revPBE run on Ag2HgSn in F-43m finished: volume = 22 Å³/atom
rev-vdW-DF2 run on Mg2CdSn5Se8 in #6 finished: formation energy = -0.6 eV/atom
HSE06@PBE run on Ba2SrO3 in #164, at 1 gigapascals finished: calculated band gap = 3.9 eV
r2SCAN meta-GGA run on IrTe2 in P-3m1, -1.5% biaxial strain in the (11-20) plane finished: density of states within about 0.2 eV of the Fermi level = 0.525 states/eV per atom, mean Fermi velocity = 6.205 10⁵ m/s
DFT-LDA run on Na3In in #225 finished: lowest optical phonon at the zone centre (negative if imaginary) = 93.27 cm⁻¹
DFT (PBE) run on ordered ZnSe0.5Te0.5 in #156, under uniaxial strain of +2% in the [0001] direction finished: volume = 27 Å³/atom
DFT (PBE) run on FeSi-type RuSi in P213 finished: lattice constant a = 4.735 Å, density = 8.080 g/cm³, mean distance to the nearest neighbour = 2.392 Å; vs expt.: a = 4.7 Å (cubic, T^4), density = 8.3 g/cm³ (cubic, T^4)
r2SCAN meta-GGA run on ZrN in #194 finished: density of states within about 0.2 eV of the Fermi level = 0.263 states/eV per atom